DFT results

Formula, Space group, System, Theory, Remark, Formation enthalpy [eV atom⁻¹], expt.
Ni4BC, P-3m1, 2 + 2 superlattice, SevenNet-0 (machine-learned potential), -, 0.16, -
orthorhombic ordered TaSi0.5Ge1.5, "Amm2, No. 38", -, r2SCAN, -, -0.19, -
tetragonal Pd2Al, "I4/mcm, No. 140", -, vdW-DF-C09, doubtful: it includes the strain energy of another functional's geometry, -0.63, -
trigonal TiNbC, "P3m1, No. 156", 1 + 1 superlattice, PBEsol, -, -0.60, -
tetragonal BaPdAgBi2, "P4/nmm, No. 129", -, r2SCAN, -, -0.61, -
tetragonal Zr2TaVN2, "P4mm, No. 99", -, LDA, doubtful: it includes the strain energy of another functional's geometry, -1.60, -
trigonal Ag2AuSn, "P3m1, No. 156", -, PET-OMAD-S (machine-learned potential), -, 0.07, -
monoclinic Zr2MoWSe8, "Pm, No. 6", 1 + 1 superlattice, r²SCAN+rVV10, doubtful: it includes the strain energy of another functional's geometry, -0.94, -
orthorhombic RuAl2, "Pnma, No. 62", -, PET-MAD-S 1.6 (machine-learned potential), -, -0.72, -
orthorhombic RuB2, -, -, r2SCAN, -, -0.31, -
rhombohedral Pb2CdHgS3Se, "R3m, No. 160", 2 + 2 superlattice, MACE-MPA-0 (machine-learned potential), -, -0.38, -
trigonal Pt2In3, "P-3m1, No. 164", -, HSE06, doubtful: it includes the strain energy of another functional's geometry, -0.67, -
tetragonal VCrPt2, "P4/mmm, No. 123", 4 + 4 superlattice, MACE-MPA-0 (machine-learned potential), -, -0.36, -
orthorhombic Pt2Pd2Fe3Co3, "Pmm2, No. 25", 1 + 1 superlattice, MACE-MPA-0 (machine-learned potential), -, -0.05, -
tetragonal LiBS2, "I-42d, No. 122", -, PBEsol, -, -0.85, -
orthorhombic Zr4RuRh3, "Amm2, No. 38", -, PBEsol, -, -0.75, -
orthorhombic AgGaSeS, "Pmm2, No. 25", 1 + 1 superlattice, LDA, -, -0.45, -
monoclinic Mg2Zn4S4TeSe, "Cm, No. 8", -, r2SCAN, -, -1.07, -
Cu2PdAuSn2, I4mm, 1 + 1 superlattice, HSE06, doubtful: it includes the strain energy of another functional's geometry, -0.23, -
W2IrPt, Pmm2, 1 + 1 superlattice, r2SCAN, -, -0.28, -
monoclinic Pb3SnTe4, "C2/m, No. 12", -, PBEsol, -, -0.35, -
trigonal Nb2C, "P-3m1, No. 164", -, r²SCAN+SOC, doubtful: it includes the strain energy of another functional's geometry, -0.62, Nb2C (β): formation enthalpy = -195 kJ/mol (298.15 K)
trigonal TaCoNiAl, "P3m1, No. 156", 3 + 3 superlattice, r2SCAN, -, -0.48, -
monoclinic LaCuHgAu, "C2/m, No. 12", 2 + 2 superlattice, r²SCAN+SOC, doubtful: it includes the strain energy of another functional's geometry, -0.48, -